Q: What does MACE-MPA-0 (machine-learned potential) give for hafnium germanate (I41/amd, #141)?
A: The lowest optical phonon frequency at Γ (imaginary shown as negative) is 117.5 cm⁻¹.

Q: What does r2SCAN+SOC give for Zr substituting for Nb in Nb6RhAu (Pm-3) (1 in 24)?
A: The density of electronic states g(E) within roughly 0.4 eV on either side of the Fermi level is 0.933 states/eV per atom.

Q: What does DFT-r2SCAN give for GeSi5Sn6 (P3m1, #156)?
A: The length of lattice vector a is 4.238 Å and the cell parameter along the c axis is 21.15 Å.

Q: What does DFT-HSE06 give for the Ge2PtRh(010) surface (Pmn21, #31) (11.1 Å thick film)?
A: The density of electronic states g(E) within roughly 0.2 eV on either side of the Fermi level is 0.438 states/eV per atom.